- gas-phase dissociative electron attachment e⁻ + ZnEt(nPr) → ZnEt + nPr⁻: CCSD(T)//ωB97X-D3(BJ) (remark: not checked against measurements) reaction threshold energy from thermochemistry at 0 K 3.01 eV
- SiF2(NH2) + F⁺ + 2e⁻ channel in the electron ionization of gas-phase SiF3(NH2): CCSD(T)//ωB97X-D3(BJ) (remark: not checked against measurements) reaction threshold energy from thermochemistry at 0 K 24.42 eV
- gas-phase dissociative electron attachment e⁻ + ZrF2(NMe2)2 → ZrF2(NMe2)⁻ + NMe2: ωB97M-V//ωB97X-D3(BJ) (remark: not checked against measurements) reaction threshold energy from thermochemistry at 0 K 3.17 eV
- gas-phase dissociative electron attachment e⁻ + BMe(NH3) → B(NH3) + CH3⁻: r2SCAN-D4//ωB97X-D3(BJ) (remark: not checked against measurements) reaction threshold energy from thermochemistry at 0 K 3.60 eV
- gas-phase dissociative electron attachment e⁻ + Si(OMe)3(OtBu) → Si(OMe)2(OtBu) + OCH3⁻: B2GP-PLYP-D3(BJ)//ωB97X-D3(BJ) (remark: not checked against measurements) reaction threshold energy from thermochemistry at 0 K 3.83 eV
- the gas-phase dissociative electron attachment e⁻ + SnH(CF3) → SnH + CF3⁻: B2GP-PLYP-D3(BJ)//ωB97X-D3(BJ) (remark: not checked against measurements) reaction threshold energy from thermochemistry at 0 K 0.66 eV
- dissociative attachment process e + HfOF2 → O⁻ + HfF2 in the gas phase: ωB97M-V//ωB97X-D3(BJ) (remark: not checked against measurements; the spin-orbit correction may lower a closed shell slightly too much) reaction threshold energy from thermochemistry at 0 K 5.26 eV
- gas-phase dissociative ionization e⁻ + AlEtCl → AlEt + Cl⁺ + 2 e⁻: CCSD(T)//ωB97X-D3(BJ) (remark: not checked against measurements) reaction threshold energy from thermochemistry at 0 K 16.51 eV
- electron-impact cracking of AsH2(NCO) gas to AsH2⁺ + NCO + 2e⁻: r2SCAN-D4//ωB97X-D3(BJ) (remark: not checked against measurements) reaction threshold energy from thermochemistry at 0 K 12.71 eV
- the gas-phase ion-pair formation e⁻ + CHFBr2 → CHFBr⁺ + Br⁻ + e⁻: r2SCAN-D4//ωB97X-D3(BJ) (remark: not checked against measurements) reaction threshold energy from thermochemistry at 0 K 7.73 eV
- the gas-phase dissociative electron attachment e⁻ + SO3 → SO2⁻ + O: PBE0-D3(BJ)//ωB97X-D3(BJ) (remark: not checked against measurements) reaction threshold energy from thermochemistry at 0 K 2.26 eV
- gas-phase dissociative electron attachment e⁻ + MoCl3(OiPr) → MoCl3 + OiPr⁻: B2GP-PLYP-D3(BJ)//ωB97X-D3(BJ) (remark: not checked against measurements) reaction threshold energy from thermochemistry at 0 K 1.85 eV
- dissociative attachment of a free electron to CuCl(N2) (gas phase, products Cu(N2)⁻ and Cl): r2SCAN-D4//ωB97X-D3(BJ) (remark: not checked against measurements) reaction threshold energy from thermochemistry at 0 K 3.94 eV
- gas-phase dissociative electron attachment e⁻ + GeH3(iPr) → GeH3 + iPr⁻: B2GP-PLYP-D3(BJ)//ωB97X-D3(BJ) (remark: not checked against measurements) reaction threshold energy from thermochemistry at 0 K 3.37 eV
- dipolar dissociation (DD) channel e⁻ + GaCl2(PH3) → Cl⁻ + [GaCl(PH3)]⁺ + e⁻ (gas phase): ωB97M-V//ωB97X-D3(BJ) (remark: not checked against measurements) reaction threshold energy from thermochemistry at 0 K 7.04 eV
- gas-phase dissociative electron attachment e⁻ + C3F8 → n-C3F7 + F⁻, parent molecule: octafluoropropane: PBE0-D3(BJ)//ωB97X-D3(BJ) (remark: not checked against measurements) reaction threshold energy from thermochemistry at 0 K 1.90 eV